Simulation summary

## Ga2BP3 in Cmc21, -1.5% uniaxial strain along [010]
GGA-PBEsol results
static dielectric constant: 12

## In2Ga4NP4As in P1
DD-RSH-CAM results
calculated minimum direct band gap: 1.001 eV

## ordered In0.4Ga0.4Al0.2N in R3m, #160
HSE results
remark: doubtful: it includes the strain energy of another functional's geometry
ΔHf: -0.4 eV/atom

## MnFeTe2 in P-4m2
DFT-LDA results
V/N: 20 Å3/atom

## K2PtTe2 in Cmc21
r²SCAN+D3(BJ)-ATM results
V/N: 33 Å3/atom

## Mg4SSe3 in Pm-3m, -1% uniaxial strain along [001]
HSE results
calculated energy gap: 2.8 eV

## ZrAgCd2 in P4/mmm
MACE-MPA-0 (machine-learned potential) results
remark: without LO-TO splitting
maximum zone-center phonon frequency (no LO-TO splitting): 148 1/cm

## RhIn2 in P4/mmm, #123
GGA-PBEsol results
remark: without LO-TO splitting
maximum zone-center phonon frequency (no LO-TO splitting): 216 1/cm

## BSeF in Amm2, #38
mBEEF results
remark: doubtful: it includes the strain energy of another functional's geometry
ΔHf: -1.4 eV/atom

## ordered Sc0.8Ga0.2N in Immm, #71
GGA-PBEsol results
vt (polycrystal): 5.418 km s⁻¹
Debye temperature (elastic): 806.9 K

## Li2H6PtO6 in P-3, #147, -1.5% biaxial strain in the (0001) plane
rev-vdW-DF2 results
calculated energy gap: 2.8 eV

## MgTl2SiS4 in I-42m, #121
SCAN+rVV10 results
ΔHf: -0.9 eV/atom

## Ga2AlNP2 in Imm2, at 2 GPa
WC results
calculated energy gap: 0.4 eV

## SnSeTe in C2/m, #12
GGA-PBEsol results
V/N: 27 Å3/atom

## LiInS2 in I4/mcm, #140
AM05 results
conduction-band effective mass: 0.27 m0

## FeNbF6 in Fm-3m, #225
MVS results
net magnetization: 0.4 μ_B/atom

## VCu in Pm-3m, #221, on the lattice of VRu
HSE results
calculated energy gap: 0.0 eV

## NiAu3 in P4/mmm, #123, -4.5% biaxial strain in the (001) plane
GGA-PBEsol results
calculated energy gap: 0.0 eV

## BaPdZn2 in R-3m, +2.4% biaxial strain in the (0001) plane
HSE12s+SOC results
DOS within ~0.2 eV of EF: 0.519 states/eV per atom
average Fermi velocity: 5.825 10⁵ m/s
energy difference ΔE with respect to the unstrained lattice: 10.29 meV per atom
mean in-plane normal stress in the tension-positive convention: 2.791 GPa

## MgCu2SiSe4 in I-42m
r²SCAN results
ΔHf: -0.6 eV/atom

## Mg3Hf2TiIr3Al3 in Imm2, #44, +0.75% biaxial strain in the (001) plane
MACE-MPA-0 (machine-learned potential) results
V/N: 16 Å3/atom

## Ti2Si3 in P63/mmc
HSE results
lowest ω_opt(Γ) (< 0 if imaginary): 118.2 1/cm

## Mg2Si in Fm-3m, +2% biaxial strain in the (111) plane
LAK results
energy difference ΔE with respect to the unstrained lattice: 7.516 meV per atom
mean in-plane normal stress in the tension-positive convention: 2.770 GPa

## Sc2Ni2Ge in Immm, +3% biaxial strain in the (010) plane
r²SCAN results
V/N: 16 Å3/atom